Simulation summary

Calculations on Mn₂Ta₂O₇ (No. 12) with r2SCAN+rVV10 (remark: not the ground state; doubtful: it includes the strain energy of another functional's geometry) yield an E_f of -2.68 eV atom⁻¹.
With DFT-PBEsol, we obtain for AgCrTe₂ (No. 166) an E_f of 0.01 eV atom⁻¹.
Calculations on Nb5VCr2 (C2) with hybrid DFT (HSE06) yield an E_f of 0.30 eV atom⁻¹.
Calculations on TaWReS6 (Cm) with DFT (LDA) (remark: doubtful: it includes the strain energy of another functional's geometry) yield an E_f of -1.03 eV atom⁻¹.